Calculated properties

When Sn₄CuNi₃Ca₂ (space group P4̄m2) is calculated with r2SCAN, the reflectance (450 nm) is 39 %, the reflectance (550 nm) is 49 %, the reflectance (633 nm) is 58 % and the reflectance (650 nm) is 60 %.
We ran r2SCAN on RhNiTi₆ (space group I4/mmm) and found that its reflectance (450 nm) is 50 %, its reflectance (550 nm) is 52 %, its reflectance (633 nm) is 57 % and its reflectance (650 nm) is 58 %.